With HSE06 ΔSCF on r²SCAN+rVV10 geometries, we obtain for a surface Hf atom (bonded to 5 O, and to O and C of the adsorbate; 0.8 Å below the adsorbate-free surface's top heavy atom) beside intact adsorbed CO2 on bare monoclinic HfO2(001) (coverage 0.95 per nm²) (remark: its lab check passed, but had no case like this; the surface is metastable, as it has a lower form; less sure for a transition metal in a compound) a Hf 4f7/2 BE shift from the substrate signal of 0.37 eV.